{"compound": "SrPdAgGe2", "space_group": "I-4m2", "method": "SOGGA", "density of states within about 0.4 eV of the Fermi level [states/eV per atom]": 0.453}
{"compound": "triclinic W2SnTe2S2Se2", "space_group": "P1", "method": "rev-vdW-DF2", "formation energy [eV/atom]": -0.28}
{"compound": "hexagonal MgZnGa", "space_group": "P-6m2", "method": "GGA-PBEsol", "volume [Å³/atom]": 17.2}
{"compound": "orthorhombic Ba2SrCl6", "space_group": "Immm", "method": "HISS", "calculated smallest direct gap [eV]": 7.395}
{"compound": "cubic MgLa3O", "space_group": "Pm-3m", "system": "neutral La monovacancy, 40-atom cell, from the pure elements", "method": "GGA-PBEsol", "remark": "doubtful", "formation energy [eV]": 1.88}
{"compound": "Cu2CdGeSe2S2", "space_group": "Fmm2", "method": "mBJ", "onset of strong absorption (10 per μm) [eV]": 1.744, "reflectance at 589 nm [%]": 25.95, "refractive index at 589 nm": 2.803, "extinction coefficient at 589 nm": 0.823, "refractive index at 193 nm": 2.349, "extinction coefficient at 193 nm": 1.516}
{"compound": "InAl4As4Sb", "space_group": "R3m", "system": "(11-20) surface, 6.2 Å film", "method": "r²SCAN", "electron affinity [eV]": 4.81}
{"compound": "tetragonal barium titanate", "space_group": "P4mm", "system": "S-for-O substitution (next to 1 Ti), 4.17% S", "method": "HSE", "calculated widest gap near the Fermi level [eV]": 3.125, "calculated gap between filled and empty levels [eV]": 3.125, "observed": "BaTiO3 (P4mm): band gap = 3.3 eV (n-type)"}
{"compound": "cubic Sr2MoAlO6", "space_group": "Fm-3m", "system": "neutral O interstitial, 40-atom cell, from the pure elements", "method": "LDA", "remark": "doubtful: it includes the strain energy of another functional's geometry", "formation energy [eV]": 0.34}
{"compound": "Cd4HgS5", "space_group": "Imm2", "system": "(100) surface, 8.3 Å film", "method": "GGA-PBEsol", "electron affinity [eV]": 4.49}
{"compound": "Mo3Ge4Si2", "space_group": "C2/m", "system": "neutral Mo vacancy (next to 5 Ge and 5 Si), 27-atom cell, from the pure elements", "method": "r²SCAN", "formation energy [eV]": 3.21}
{"compound": "Cd4Zr3ScBi4", "space_group": "I-42m", "method": "MACE-MPA-0 (machine-learned potential)", "volume [Å³/atom]": 25.6}